Calculated properties

According to r2SCAN meta-GGA, IrCs₄S₂O₂ (P1̄, #2) has a formation energy from the elements of -1.15 eV atom⁻¹.
At the SevenNet-0+D3(BJ) (machine-learned potential) level, the Zr(Bi) defect (site 1 of 2) in InBi₂Sb₃Te₉ (P3m1, #156) (substitution level 1/6) shows a substitution energy E_sub of -1.39 eV.
According to DFT (PBEsol), the (001) face of Ti₅O₂ (C2/c, #15) (film 10.7 angstroms in thickness) has a surface energy per unit area of 2.28 J m⁻².
According to r2SCAN meta-GGA, NpAsTe (P4/nmm, #129) has a density of states N(E) averaged over approximately E_F ± 0.2 eV of 1.384 states/eV per atom, a DOS spin polarization near E_F of 88.50 % and a maximum site-projected spin moment of 3.487 Bohr magnetons.
According to HSE06 hybrid DFT, Pt substituting for Ru (5-fold site) in LaRu2Sb2 (Cmme) (1 in 12) has a substitution energy E_sub of -1.36 eV.
According to HSE06 hybrid DFT, the (110) face of AgCaBa₄ (P4/mmm, #123) (film 11.6 angstroms in thickness) has a work function Φ of 2.32 eV.
According to PET-MAD-S 1.6 (machine-learned potential), the neutral V(In) defect in InTi₃S₆ (R3̄, #148) (40-atom simulation cell, with respect to the elemental phases) has a ΔE_f of 0.54 eV.
At the r²SCAN+SOC level, Cu₄PtNb (F4̄3m, #216) shows a density of states N(E) averaged over approximately E_F ± 0.4 eV of 0.462 states/eV per atom.